## stannite-type copper zinc germanium sulfide, +2.4% uniaxial strain along [001]
r2SCAN results
calculated band gap: 0.8 eV
lab value: unstrained Cu2ZnGeS4 (stannite, I-42m): band gap = 2.25 eV (300 K, direct)

## CsGeH3 (R3m)
PBEsol results
min. optical phonon freq. at Γ (imag. as negative): 55.49 cm-1
⟨ε∞⟩: 4.856
directionally averaged long-wavelength refractive index: 2.204

## K2TeBr4I2 (I4/m)
PET-MAD-S 1.6 (machine-learned potential) results
min. optical phonon freq. at Γ (imag. as negative): 14.93 cm-1

## magnesium silicide (P4/nmm)
r2SCAN results
a: 4.160 angstrom
lattice constant c: 6.870 angstrom
calculated density: 2.143 g/cm^3
nearest-neighbor distance averaged over all atoms: 2.682 angstrom
lab value: Mg2Si (cubic, Fm-3m): density = 1.94 g/cm³ (298 K)

## Rb₃NaLiI₅ (Imm2)
PBEsol results
formation energy: -1.5 eV atom⁻¹

## InAl₅AsSb₅ (P3m1), at 6 GPa
r2SCAN results
remark: without LO-TO splitting
highest-frequency Γ mode without LO–TO splitting: 396 cm-1

## RbLi₂As (Fm3̄m)
SevenNet-l3i5 (machine-learned potential) results
atomic volume: 23 Å³ per atom

## HgIn₂SeTe₃ (P1)
PBEsol results
formation energy: -0.3 eV atom⁻¹

## V₂SnWS₈ (Pmm2)
LDA results
net magnetization: 0.1 μ_B/atom

## Mg₄ZrAg (P4/mmm)
PET-MAD-S 1.6 (machine-learned potential) results
K0: 51 GPa

## HfWTi₂C₄ (R3m)
HSE06 results
calculated band gap: 0.0 eV

## HfTiS₃Se (Cm)
rVV10 results
remark: doubtful: it relaxed to a cell whose proportions differ from the given one's by over 8%
K0: 39 GPa

## YAgSe₂ (C2/m)
PBEsol results
⟨ε∞⟩: 8.683
directionally averaged long-wavelength refractive index: 2.947

## Cu₂InBS₄ (I4̄)
PET-OMat-S (machine-learned potential) results
formation energy: -0.4 eV atom⁻¹

## CoMn3B2 (Fmm2), on the lattice of PdMn3B2
r2SCAN results
remark: doubtful: two programs disagree under PBEsol
DOS near EF (about ±0.2 eV): 0.437 states/eV per atom
near-EF spin polarization: -34.39 %
maximum atom-resolved spin moment: 3.316 μB

## ScRh₃ (P6₃/mmc)
OFR2 results
DOS near EF (about ±0.2 eV): 0.753 states/eV per atom

## Al₅NP₃As (R3m)
LDA results
formation energy: -0.6 eV atom⁻¹

## HfTiN₂S (I4mm), +1% biaxial strain in the (001) plane
HSE06 results
calculated band gap: 1.7 eV

## NaAlP₂S₆ (C2)
HSE06+D3 results
average distance between each S atom and its closest neighbour: 2.026 angstrom

## L10 AuCu
EAM (force field) results
remark: without LO-TO splitting
highest-frequency Γ mode without LO–TO splitting: 196 cm-1

## kesterite Cu2CdGeS4 (I-4)
HSE06 results
formation energy: -0.5 eV atom⁻¹

## laitakarite (Bi₄Se₃) (R3̄m), -4.5% uniaxial strain along [1-100]
vdW-DF-cx results
min. optical phonon freq. at Γ (imag. as negative): 27.78 cm-1

## Ga5P4As (Imm2)
PBEsol results
total (electronic + ionic) dielectric constant: 13

## Mg3NiO4 (Pm-3m), +1.5% uniaxial strain along [110]
PBEsol results
net magnetization: 0.0 μ_B/atom